Within rev-vdW-DF2, a pair of identically oriented H-MoTe2 monolayers gliding over each other from AbA BcB to AbA CaC stacking (under a vertical pressure of 4 GPa, sites lettered from the bottom, anions in capitals) (remark: the same calculation in r2SCAN+rVV10 missed its lab check; sensitive to the choice of valence shells) is found to have a shear domain wall width (Frenkel-Kontorova model) of 1.99 nm.

B on Si's site at the coherent twin boundary on (111) in Si in Fd-3m (charge -1) was studied in r2SCAN (VASP), where its boron Bader net charge at the nearest site to the fault plane equals -1.2 e, its d_min(B–Si) at the site closest to the fault plane equals 2.083 Å, its off-center displacement of B at the site closest to the fault plane equals 0.00 Å, its Bader charge of B far from the fault equals -1.2 e, its smallest boron–silicon separation well away from the fault equals 2.084 Å and its off-site shift Δr(B) at a site remote from the fault equals 0.00 Å.

Within ωB97M-V//r2SCAN+rVV10, the ligand transfer F* + AlCl(CH3)2 → Cl* + AlF(CH3)2, which hands Cl to a top Al atom (originally bonded to 3 O and 3 F) on fluorinated (0001)-oriented alpha-phase Al2O3, fluorine areal density 15.3×10¹⁴ cm⁻² (1.37 nm² cell) (remark: not checked against measurements; a surface atom is also pulled from its site) is found to have a reaction energy with products still adsorbed, relative to the separated reactants of 0.62 eV.

a single Cu atom inserted into an organosilicate glass network (SiCOH) with a 2:3 ratio of methyl groups to Si atoms (charge +1, mean over cells) was studied in r2SCAN meta-GGA (remark: the glass is a bond-switching model), where its Bader charge of Cu at the transition state of migration equals 0.74 e, its total spin magnetic moment at the top of the migration barrier equals 0 μ_B, its NN distance of Cu (migration transition state, TS) equals 1.95 Å and its E_strain of the glass (transition state of migration) equals 0.63 eV.

Within r2SCAN+rVV10, a short-circuited TiN(111)/Al0.67Sc0.33N(0001)/TiN(111) capacitor with a wurtzite film and Ti-terminated electrodes (8 cation planes thick, ordered alloy with zigzag chains of the rarer cation, at +1% biaxial strain, rock-salt TiN strained to fit the film, abrupt single-domain model) (remark: this method missed its lab check; includes any change in the interface's bonding) is found to have a change in the interfacial barrier EC − EF on ferroelectric switching (P away from minus toward the electrode) of -1.04 eV, a ferroelectric modulation of the electron barrier height after scaling to a thick film (polarisation away from minus towards the electrode) of -0.94 eV and a λ_eff of -0.042 Å.

the surface reaction H2O(ads) + F(ads) → HF(ads) + OH(ads) on Rh(211) was studied in optB88-vdW//rev-vdW-DF2 (remark: not checked against measurements), where its reaction energy with each species adsorbed separately equals 0.17 eV.

Within CCSD(T)//ωB97X-D3(BJ), the gas-phase bond fission of GeH3F yielding GeH3 + F (remark: not checked against measurements) is found to have a BDE at 0 K of 5.38 eV.

Within rev-vdW-DF2, the reaction AlCl3I* → AlCl2I* + Cl* on Al-terminated θ-CuAl2(001) (remark: this method missed its lab check) is found to have an intrinsic activation energy of the surface step, from the adsorbed reactant of 0.20 eV.

Within optB88-vdW//rev-vdW-DF2, dissociation of adsorbed C2H2 into 2 adsorbed CH on Mo(321) (remark: not checked against measurements) is found to have a reaction energy with each species adsorbed separately of 0.19 eV.

Within r2SCAN meta-GGA, an O atom (bonded to 1 In, 2 Ga and 1 Zn; 3.98 Å from the defect) at interstitial H (charge +1; as a hydroxyl; nearest metals Zn at 2.6 Å, In at 2.6 Å, In at 2.8 Å, Zn at 2.8 Å and Ga at 3.0 Å) in amorphous mixed oxide of indium, gallium and zinc in the atomic proportions 1:1:2 (remark: not checked against measurements; a learned potential made the glass; without the cell's charged background, about 0.2 eV higher per unit of positive charge; with the core hole its sign may differ) is found to have an O 1s BE shift (initial state only) vs. mean O BE of the defect-free film of 0.22 eV and an initial-state O 1s core-level binding energy shift relative to the same atom in the defect-free structure of -0.37 eV.

the reaction Al(Me-amd)(CH3)2* → Al(Me-amd)(CH3)* + CH3* on Al/Ni-terminated NiAl(110) (Me-amd: N,N'-dimethylacetamidinate) was studied in harmonic transition-state theory on RPBE//rev-vdW-DF2 (remark: the reactant is unbound in this method, so this means little), where its log10 of the forward rate constant in s⁻¹ at 200 °C equals 11.3, its log10 of the forward rate constant in s⁻¹ at 300 °C equals 11.6 and its log10 of the forward rate constant in s⁻¹ at 400 °C equals 11.9.

Within transition-state theory on r2SCAN+rVV10, the reaction BuPO3H2 → O2P(OH)Bu* + H* (by O-H scission; BuPO3H2 = butylphosphonic acid) on amorphous RuO2 film on Ru(0001) bearing 3.8 OH/nm² (model of the native oxide on Ru) (1.57 nm² cell, gas at 10 Pa) (remark: this method missed its lab check on sticking probabilities; a lower path may exist; a lower, reacted state exists; a structure isn't fully relaxed; one patch of a glass that a learned potential made; the product can fall back, so it assumes a further step that takes 1 s) is found to have a log10 of the net rate per site in s⁻¹ at 150 °C, ignoring competing reactions of -2.1, a log10 of the net rate per site in s⁻¹ at 250 °C, ignoring competing reactions of -1.8, a log10 of the net rate per site in s⁻¹ at 350 °C, ignoring competing reactions of -1.7 and a log10 of the net rate per site in s⁻¹ at 450 °C, ignoring competing reactions of -2.8.

O-vacancy defect near the interface between Al2O3 and Ge(001) (1.4 Å into the amorphous Al2O3 from interface 1, the upper (001) face of Ge against Al2O3, at a site bonded to 1 Al + 1 Ge, Fermi level at the VBM of Ge, against O2 molecules) was studied in HSE06 hybrid DFT (remark: one site in one model; includes a wider rearrangement of the stack; not checked against measurements), where its defect formation energy in charge state 0 equals 2.35 eV.

Within RPBE//PBE0-D3(BJ), the gas-phase reaction CF3CHCHC(CF3)O → CF2CCHC(CF3)O + HF (remark: the same calculation in ωB97M-V missed its lab check on main-group barriers) is found to have an Eyring activation enthalpy at 298 K (single step) of 270.4 kJ mol⁻¹.

Within r2SCAN meta-GGA, monoclinic (P21/c) Hf0.5Zr0.5O2 with Y on 6.25% of cation sites and F on 3.12% of anion sites (stress-free, one quasi-random Hf15Zr15Y2O62F2 cell) is found to have an εr^S (static, mean) of 18.5, a minimum principal value of the static relative permittivity tensor at fixed strain of 15.6, an intermediate principal clamped static permittivity ε^S of 19.1 and a highest principal static relative permittivity at constant strain of 20.7.

the gas-phase reaction Sc(acac)3 → Sc(acac)2 + acac (acac: acetylacetonato) was studied in PBE0-D3(BJ), where its d(Sc-O) to the leaving ligand in the reactant equals 2.088 Å, its Σ(Wiberg-Mayer bond orders) to the leaving ligand equals 0.85, its net Bader charge on the leaving group in the reactant equals -0.74 e and its De to unrelaxed fragments equals 600 kJ mol⁻¹.

Within r2SCAN + SOC, Mg2Ni3P in R-3m, rhombohedral (remark: not checked against measurements) is found to have an a-axis ρ₀λ figure of merit in the constant-mean-free-path approximation of 16.7 ×10⁻¹⁶ Ω m², a (ρ₀λ)_c, constant mean free path of 6.00 ×10⁻¹⁶ Ω m² and a direction-averaged ρ₀λ product (constant mean free path approximation) of 10.5 ×10⁻¹⁶ Ω m².

the aqueous conversion of [GaCl2(H2O)4]⁺ (octahedral, singlet) to [GaCl2(H2O)3]⁺ (trigonal bipyramidal, singlet) (balanced by liquid water) was studied in PBE0-D3(BJ)/SMD//B3LYP-D4 with no outer waters (remark: not checked against measurements), where its standard ΔG at 25 °C equals 9.0 kJ mol⁻¹.

Within DFT (PBEsol), atomic sulfur adsorbed on the (111) surface of Ni (nickel) in Fm-3m, cubic (unreconstructed, with the B step (close-packed, with a triangular microfacet), on the vicinal (332) surface with terraces 11.3 Å wide, one S per 7.3 Å of step, with S at the step, bonded to 1 Ni of the step's foot, 2 Ni of the step's edge and 2 Ni of the terrace) (remark: not checked against measurements) is found to have a ΔE vs. lowest-energy terrace site of -0.46 eV.

Interstitial Zn in h-BN in P63/mmc was studied in r2SCAN+rVV10 (remark: the spin is unsure; a lower state may be missing), where its unpaired electron count at charge +2 equals 0.0, its unpaired electron count at charge +1 equals 1, its unpaired electron count at charge 0 equals 0.0, its unpaired electron count at charge -1 equals 1, its Zn local moment for q = +1 (PAW sphere) equals 0.39 μ_B and its Zn local moment for q = -1 (PAW sphere) equals 0.14 μ_B.

the gas-phase dissociative electron attachment e⁻ + HfH3Cl → HfH3⁻ + Cl was studied in r2SCAN-D4//ωB97X-D3(BJ) (remark: not checked against measurements; a ground state's spin is unsure), where its reaction threshold energy from thermochemistry at 0 K equals 5.00 eV.

A vacancy of Ga in zinc-blende GaP in F-43m (charge 0, spin 3/2, about Td symmetry, nucleus: Ga with 4 P at 2.36 Å, 5.95 Å from the atom with the most spin, mean of 12 alike) was studied in DD-PBE0 on HSE06 geometries (remark: the isotropic part lacks core polarization), where its isotropic hf interaction constant a of ⁶⁹Ga equals -0.68 MHz and its b(⁶⁹Ga) (axial hf term, A∥ = a + 2b) equals 0.10 MHz.

Within HSE06 on r2SCAN+rVV10 geometries, wurtzite-type Al0.67Sc0.33N with gadolinium substituted on 2.08% of the cation sites (stress-free, one quasi-random Al31Sc16GdN48 cell) (remark: this method missed its lab check; 4f levels left out) is found to have a calculated energy band gap (counting any defect levels) of 4.5 eV.

Within B2GP-PLYP-D3(BJ)//ωB97X-D3(BJ), gaseous IrMe2 (name: dimethyliridium) (remark: not checked against measurements) is found to have a vertical ionisation energy (VIE) of 7.99 eV, an AIE of 7.92 eV and an EA_v of 1.07 eV.